- amorphous InGaZnO4, O atom (bonded to 1 Ga and 2 Zn; 3.00 Å from the defect) at interstitial H (charge -1; as H on metal; nearest metals Ga at 1.6 Å, Zn at 2.0 Å, Ga at 2.8 Å, In at 3.0 Å and Ga at 3.3 Å): HSE06 on r2SCAN geometries (remark: such values missed their lab check; a learned potential made the glass; usually not the lowest form at this charge; includes a lasting rearrangement of the glass) C_Q(¹⁷O) 4.76 MHz